First-principles data

r²SCAN+rVV10 run on polar orthorhombic (Pca21) Hf0.5Zr0.5O2 with Ge on 6.25% of the cation sites, (001) layer strained biaxially by -1%, random alloy modelled by a single Hf15Zr15Ge2O64 SQS, no domain walls, long axis as 1 and polarization direction as 3, fluorite taken as the nonpolar reference (remark: not checked against measurements) finished: e33 = -1.47 C/m², e31 = -1.95 C/m², e32 = -1.86 C/m², e15 = -0.30 C/m², e24 = 0.81 C/m²